At the DFT-r2SCAN level, diffusion of interstitial Ag in cubic CoSi$_2$ in No. 225 shows a QTAIM charge of Ag in the ground-state configuration of -0.82 e, a magnetic moment of Ag in the lowest-energy state of 0.0 μ_B, a defect relaxation volume in the ground state of 14.8 Å^3, a closest Ag-Si contact in the lowest-energy structure of 2.50 Å and a closest Ag-Co contact in the lowest-energy structure of 2.61 Å.

According to DFT-r2SCAN, an O vacancy holding one H in amorphous In-Ga oxide (In:Ga = 1:1) (charge +1, with H bonded to In at 1.81 Å, In at 1.99 Å, and 2.65 Å from the nearest O) (remark: a learned potential made the glass; this method's wavenumbers just missed their lab check) has a wavenumber of the stiffest harmonic H mode of 1625 cm⁻¹ and a Bader charge of H of -0.44 e.

According to PBEsol ΔSCF on r²SCAN geometries, a pair made of an O monovacancy and a F atom occupying an O lattice site in monoclinic HfO$_2$ in No. 14 (charge +1, on the O site with 4 Hf at 2.14 to 2.25 Å and the O site with 3 Hf at 2.04 to 2.14 Å, atom: F with 3 Hf at 2.15 to 2.28 Å and 6 O at 2.48 to 2.77 Å, part of the defect) (remark: such values missed their lab check, which had only other elements) has a F 1s core-level shift with respect to F_O in the +1 charge state of -0.08 eV.

At the PBEsol ΔSCF on r²SCAN+rVV10 geometries level, a C atom (bonded to 3 H and C; one of 3 alike) of gaseous (tert-butylimido)tris(dimethylamido)tantalum (Ta(NtBu)(NMe2)3) (isolated molecule) (remark: its lab check passed, but lacked some of these elements) shows a C 1s binding energy (referenced to the vacuum level, calibrated to one measured line) of 289.81 eV and a C 1s binding energy shift relative to C bonded to 4 H in gas-phase CH$_4$ of -1.03 eV.

According to DFT-r2SCAN, a pair made of the O self-interstitial and a Cl atom occupying an O lattice site in baddeleyite (ZrO$_2$) (charge -1, on the O site with 3 Zr at 2.05 to 2.16 Å) (remark: such values missed their lab check) has an initial-state shift in O 1s core-electron binding energy (ΔCEBE) from its perfect-crystal value, for a single atom 5.8 Å from the defect center of -0.41 eV.

At the r²SCAN+rVV10 level, a C atom (bonded to 2 H and 2 C; C-C 1.52 to 1.53 Å) of intact adsorbed BuOH on SiO$_2$ (amorphous, dried, strained and exposed Si, free OH: 1.4/nm²) (coverage 0.69 per nm²) (remark: one small patch, and a learned potential made the glass; the surface is metastable, as it has a lower form) shows a smallest bond length d(C–H) of 1.09 Å, a largest bonded C–H distance of 1.10 Å and a height relative to the topmost heavy atom of the surface before adsorption of -0.3 Å.

At the B2GP-PLYP-D3(BJ)//ωB97X-D3(BJ) level, the gas-phase dissociative ionization e⁻ + RuF3Cl → RuF2Cl⁺ + F + 2 e⁻ (remark: not checked against measurements; a ground state's spin is unsure) shows a reaction threshold energy from thermochemistry at 0 K of 13.29 eV.

According to r²SCAN-D4//ωB97X-D3(BJ), the loss of F⁻ from RhF$_2$ on gas-phase electron attachment to leave neutral RhF (remark: not checked against measurements; an electronic state is unsure) has a reaction threshold energy from thermochemistry at 0 K of 1.33 eV.

According to RPBE + Boltzmann transport, trigonal Pt$_2$Al$_3$ in No. 164 (remark: the same calculation in r2SCAN missed its lab check) has a ρ$_a$(673 K), phonon-limited of 14.2 uOhm cm, an electrical resistivity due to phonon scattering at 673 K, current along c of 25.4 uOhm cm and a ρ$_{ph}$,avg at 673 K (average over directions) of 16.7 uOhm cm.

According to PBE0-D3(BJ)//ωB97X-D3(BJ), the gas-phase dissociative ionization e⁻ + SiHClBrI → SiHClI + Br⁺ + 2 e⁻ (remark: not checked against measurements) has a reaction threshold energy from thermochemistry at 0 K of 15.53 eV.

At the RPBE + Boltzmann transport level, hexagonal LiPt in No. 187 (remark: the same calculation in r2SCAN missed its lab check) shows a ρ$_a$(373 K), phonon-limited of 4.57 uOhm cm, an electrical resistivity due to phonon scattering at 373 K, current along c of 14.7 uOhm cm and a ρ$_{ph}$,avg at 373 K (average over directions) of 5.93 uOhm cm.

At the rev-vdW-DF2//r²SCAN+rVV10 level, the reaction SiCl2(g) → SiCl2* (addition to dangling bonds; the Si atom bridges the two sites) at the two atoms of one dimer (bare Ge and bare Ge) on otherwise chlorine-covered silicon (001)-(2×1) surface (2.36 nm² cell) (remark: not checked against measurements) shows an energy of the product relative to the separated reactants of -1.71 eV.

At the B2GP-PLYP-D3(BJ)//ωB97X-D3(BJ) level, gaseous MoS (name: molybdenum monosulfide) (remark: not checked against measurements) shows a vertical ionization potential of 7.42 eV, an electron affinity at the fixed neutral geometry of 1.43 eV and an EA (adiabatic) of 1.53 eV.

At the r²SCAN+rVV10 level, a shorted capacitor of wurtzite AlN (0001) between Al(111) electrodes (8 cation planes thick, fcc Al strained to fit the film, abrupt single-domain model, polarized from bottom to top, with one N moved from the film's outermost layer into the electrode at the bottom interface, one per 58 Å², neutral cell, planes counted from the interface that the polarization points away from) (remark: not checked against measurements; an electrode reconstructed) shows a N(E$_F$) in cation plane 1 of 0.0053 per eV per cation, a N(E$_F$) in cation plane 2 of 0.00051 per eV per cation, a N(E$_F$) in cation plane 3 of 5e-05 per eV per cation, a N(E$_F$) in cation plane 4 of 8.7e-06 per eV per cation, a N(E$_F$) in cation plane 5 of 3.5e-05 per eV per cation and a N(E$_F$) in cation plane 6 of 0.00030 per eV per cation.

At the rev-vdW-DF2 level, CH$_2$CCCH$_2$CHC adsorbed on the Ir(211) surface shows a shortest adsorbate-to-substrate C–Ir bond distance of 1.94 Å and a largest C-C bond length inside the adsorbate of 1.51 Å.

According to TASK on r²SCAN geometries, SnO$_2$:Sb (P42/mnm, 4.17% of the Sn sublattice, [Sb] = 1.1×10²¹ cm⁻³) (periodic array of neutral dopants, at the undoped r2SCAN lattice, no spin-orbit coupling) (remark: the same calculation in HSE06 missed its lab check) has an optical effective mass along the c axis (undoped host, rigid bands, same electron concentration) of 0.366 m₀ and a free-carrier optical mass for light polarized perpendicular to c (rigid-band host, equal electron concentration) of 0.442 m₀.

According to HSE06 (partly with r²SCAN force constants) + T-matrix and Boltzmann transport, a H interstitial in cubic BAs in No. 216 (charge -1, no free-carrier scattering, 1e20 defects/cm³) (remark: the same calculation in r2SCAN missed its lab check on dopants that give free carriers; from a small supercell, whose images affect the defect strongly) has a phonon thermal conductivity at 200 K of 277 W/(m·K), a phonon thermal conductivity at 400 K of 172 W/(m·K) and a phonon thermal conductivity at 600 K of 136 W/(m·K).

At the ωB97M-V//PBE0-D3(BJ) level, the gas-phase reaction WO2HBr → WO2 + HBr (remark: not checked against measurements; spin-contaminated) shows a reaction enthalpy at 298 K of 369.4 kJ/mol, a ΔG (298 K, 1 bar) of 328 kJ/mol, a ΔG (500 K, 1 bar) of 300 kJ/mol and a ΔG (700 K, 1 bar) of 272 kJ/mol.

At the DFT (LDA) level, zinc blende ZnO with Cd on 16.7% of the cation sites (stress-free, one quasi-random Zn40Cd8O48 cell) (remark: the same calculation in HSE06 missed its lab check) shows a calculated electronic band gap (counting any defect levels) of 0.39 eV.

At the r²SCAN+rVV10 level, antipolar orthorhombic Pbca ZrO$_2$ with cation fractions of 12.5% gallium and 12.5% tantalum (stress-free, one quasi-random Zr24Ga4Ta4O64 cell) shows an effective coordination number of Ga of 5.6, a mean bond length around Ga of 2.037 Å, an effective coordination number of Zr of 6.8, a mean bond length around Zr of 2.142 Å, an effective coordination number of Ta of 6.7 and a mean bond length around Ta of 2.045 Å.

At the a collision-limit estimate on ωB97M(2)//PBE0-D3(BJ) level, the gas-phase reaction Cr(iPr-amd)3 → Cr(iPr-amd)2 + iPr-amd (iPr-amd: N,N'-diisopropylacetamidinato) (remark: not checked against measurements) shows a log10 of the upper limit to the high-pressure-limit rate constant (s⁻¹) at 200 °C of -12.2, a log10 of the upper limit to the high-pressure-limit rate constant (s⁻¹) at 300 °C of -6.1 and a log10 of the upper limit to the high-pressure-limit rate constant (s⁻¹) at 400 °C of -1.9.

At the DFT-PBEsol level, Ca and Ta co-doped wurtzite AlN (8.33% and 4.17% of cation sites, respectively) (stress-free, one quasi-random Al42Ca4Ta2N48 cell) (remark: the same calculation in r2SCAN+rVV10 missed its lab check) shows a thickness-mode electromechanical coupling coefficient kt² of 10.4 %.

At the rev-vdW-DF2//r²SCAN+rVV10 level, acetylacetone (enol) adsorbed on Si(100)-(2×1), with one H on each dimer atom (coverage 0.85 per nm², intact) (remark: not checked against measurements; at best metastable, as a reacted form is lower in r2SCAN+rVV10) shows an adsorption energy E$_{ads}$ (negative = exothermic) of -0.35 eV.

At the r²SCAN+rVV10 level, one Kr atom in amorphous Si$_{36}$N$_{22}$C$_{28}$H$_{54}$ (SiCN:H, [H] = 39 at.%) (at one cell's bottleneck, centred 1.09 Å from the nearest atom of the undisturbed glass, closest contact Kr to H 2.51 Å, at the transition state) (remark: the glass is a bond-switching model) shows a highest harmonic normal-mode frequency of the gas species with the glass network fixed of 140 cm⁻¹ and a harmonic vibrational frequency of the guest's 2nd highest mode with the glass atoms frozen of 110 cm⁻¹.

According to HSE06 on r²SCAN+rVV10 geometries, cubic rocksalt (B1) Al$_{0.75}$Sc$_{0.25}$N with 8.33% indium substitution on the cation sublattice (stress-free, one quasi-random Al32Sc12In4N48 cell) (remark: the same calculation in r2SCAN+rVV10 missed its lab check) has a ΔE vs. wurtzite (B4) of 228.0 meV per formula unit.

According to transition-state theory on optB88-vdW//r²SCAN+rVV10, MoCl5 adsorbed on a full inhibitor layer of 1,2,4-triazole (bound by triazole + NH2* → C2H2N3* + NH3; 3.4 per nm²), less one molecule per cell, on a-Si$_3$N$_4$ with 4.3 NH$_2$/nm² and 4.3 NH/nm² (1.16 nm² cell) (remark: not checked against measurements; one patch of a glass that a learned potential made; the slab has a lower form; with estimated vibrations) has an E$_a$(molecular desorption, 400 °C) in the Arrhenius rate law of 1.64 eV, a 250 °C rate constant for desorption as the intact molecule, as log10(k/s⁻¹) of 2.4, a 400 °C rate constant for desorption as the intact molecule, as log10(k/s⁻¹) of 5.9 and a 550 °C rate constant for desorption as the intact molecule, as log10(k/s⁻¹) of 8.1.

At the optB88-vdW//r²SCAN+rVV10 level, the reaction O-H* + MoOCl4 → O-MoOCl3* + HCl at a full inhibitor layer of ethanol (bound by EtOH + OH* → C2H5O* + H2O; 5.4 per nm²), less one molecule per cell, on amorphous Al$_2$O$_3$ surface bearing 7.2 OH groups per nm² (1.11 nm² cell) (remark: not checked against measurements; from a constrained structure, not a true saddle; one patch of a glass that a learned potential made; the slab has a lower form) shows an E$_{TS}$ relative to the separated reactants of 0.97 eV, a ΔE‡ (from the adsorbed state) of 2.04 eV and a ΔE$_{TS}$ = E$_{TS}$(with inhibitor) − E$_{TS}$(without inhibitor), best site on each surface of 2.17 eV.

According to HSE06 on r²SCAN+rVV10 geometries, layered hexagonal (held flat) AlN with Zn on 8.33% of the cation sites and O on 8.33% of the anion sites (stress-free, one quasi-random Al44Zn4N44O4 cell) (remark: not checked against measurements) has a ΔE vs. wurtzite (B4) of 222.9 meV per formula unit.

According to r²SCAN + spin-orbit coupling, alpha-Ta$_2$C (r2SCAN structure) has a ballistic conductance per unit area across the (0001) plane of 0.276 ×10¹⁵ S/m², a ballistic conductance per unit area across the (10$\bar{1}$0) plane of 0.228 ×10¹⁵ S/m², a ballistic conductance per unit area across the (11$\bar{2}$0) plane of 0.227 ×10¹⁵ S/m² and a ballistic conductance per unit area across the (10$\bar{1}$1) plane of 0.249 ×10¹⁵ S/m².

According to HSE06 on r²SCAN+rVV10 geometries, Zr_Ti at the 180° (100) domain wall in tetragonal BaTiO$_3$ (with a and b clamped to SrTiO3, charge 0, defect at (0.5, 0.5, 0.5) of the non-polar parent's cell, one defect per 65 Å² of wall, wall moving held flat) (remark: not checked against measurements; may not be converged with the cell's length) has an activation energy of the single wall step that crosses the defect, taken in the easier direction of 0.230 eV, a ΔE‡ of the domain-wall step through the defect, harder direction of 0.230 eV, a maximum cumulative energy rise as the domain wall passes the defect, easier direction of 0.441 eV, an overall activation energy for the domain wall to cross the defect, harder direction of 0.441 eV and an energy barrier for moving the defect-free domain wall over the same wall area of 0.413 eV.

At the PBEsol (partly with r²SCAN force constants) + T-matrix and Boltzmann transport level, Nb on a lattice site in cubic diamond (C) (charge -1, 2 unpaired electrons, no free-carrier scattering, 1e20 defects/cm³) (remark: the same calculation in r2SCAN missed its lab check on dopants that give free carriers; leaves out scattering by the defect's spin or reorientation; from a small supercell, whose images affect the defect strongly) shows an average phonon-defect scattering rate at 4 THz due to the mass difference only of 3.3 ns⁻¹, an average phonon-defect scattering rate at 6 THz due to the mass difference only of 39 ns⁻¹, an average phonon-defect scattering rate at 8 THz due to the mass difference only of 580 ns⁻¹, an average phonon-defect scattering rate at 12 THz due to the mass difference only of 130 ns⁻¹, an average phonon-defect scattering rate at 16 THz due to the mass difference only of 64 ns⁻¹ and an average phonon-defect scattering rate at 24 THz due to the mass difference only of 79 ns⁻¹.

According to r²SCAN ΔSCF, an In atom (with a share of the trapped electrons; neighbours O at 2.20, 2.25, 2.26, 2.27 and 2.38 Å; nearest metal Zn at 2.72 Å; 2.13 Å from the defect) at an O vacancy holding one H (charge -1; as H on metal; the missing O was bonded to 1 In and 3 Zn; nearest metals Zn at 1.5 Å, Zn at 2.0 Å, Zn at 2.1 Å, In at 2.1 Å and In at 3.5 Å) in amorphous In-Zn-O with In:Zn = 1:3 (remark: not checked against measurements; a learned potential made the glass; it may ionize in a larger cell; metals trap two of the electrons, and in HSE06 such forms are almost never as stable as charge +1; without the cell's charged background, about 0.2 eV higher per unit of positive charge) has an In 3d XPS binding energy shift vs. the mean over In atoms in the defect-free film of -0.35 eV.